First-principles data

With r2SCAN, we obtain for K4CdGa12Sb6P4 (I-43m, no. 217) a bulk modulus B0 of 53 GPa.
With r2SCAN, we obtain for Y3AgCuAuTe6 (P3) a bulk modulus B0 of 51 GPa.